Calculated properties

Crystal & Space group & System & Method & Remark & Result \\
\hline
MoTaN₂ & P-3m1 & (11-20) face, 4.3 Å thick film & r²SCAN & - & near-Fermi-level density of states (DOS, window half-width ≈ 0.2 eV) 0.638 states/eV per atom \\
Au₆RhZr₂ & C2/m & (001) face, 18.7 Å thick film & r²SCAN & - & near-Fermi-level density of states (DOS, window half-width ≈ 0.2 eV) 0.436 states/eV per atom \\
AuPd₄Ca₅ & P4/mmm & - & r²SCAN & doubtful & near-Fermi-level density of states (DOS, window half-width ≈ 0.2 eV) 0.314 states/eV per atom \\
InCaF₆ & - & (001) film, slab thickness of about 13 Å & SG4 & - & near-Fermi-level density of states (DOS, window half-width ≈ 0.2 eV) 1.997 states/eV per atom \\
Ir₄FeRu & Pmmm & - & GGA-PBEsol & - & near-Fermi-level density of states (DOS, window half-width ≈ 0.2 eV) 0.999 states/eV per atom; near-EF spin polarization -1.74 %; polycrystalline shear modulus in the Voigt-Reuss-Hill approximation 204.7 GPa; isotropic Young's modulus in the Voigt–Reuss–Hill (VRH) scheme 509.7 GPa; max. atomic spin moment ms 2.151 Bohr magnetons; Voigt-Reuss-Hill Poisson ratio ν_VRH 0.245 \\
GaRhYCa & Amm2 & (010) face, 8.1 Å thick film & HSE & - & near-Fermi-level density of states (DOS, window half-width ≈ 0.2 eV) 0.475 states/eV per atom \\
Ga₄CuPt₂Ba & R-3m & - & HSE & - & near-Fermi-level density of states (DOS, window half-width ≈ 0.2 eV) 0.352 states/eV per atom \\
Sc₃S₂ & R-3c & (0001) face, 11.7 Å thick film & mBEEF & - & near-Fermi-level density of states (DOS, window half-width ≈ 0.2 eV) 0.917 states/eV per atom \\
Cu₅ScY₄ & P4/mmm & (101) face, 13.3 Å thick film & HSE12s & - & near-Fermi-level density of states (DOS, window half-width ≈ 0.2 eV) 0.581 states/eV per atom \\
RuWTi₂ & P4/mmm & - & MS0 & - & near-Fermi-level density of states (DOS, window half-width ≈ 0.2 eV) 0.758 states/eV per atom; average vF 5.105 10⁵ m/s \\
AlPt₆Ba₂P & R-3m & (11-20) face, 13.1 Å thick film & r²SCAN & - & near-Fermi-level density of states (DOS, window half-width ≈ 0.2 eV) 0.410 states/eV per atom \\
AuRh₂Y₂ & P4/mbm & - & TM & - & near-Fermi-level density of states (DOS, window half-width ≈ 0.2 eV) 0.592 states/eV per atom \\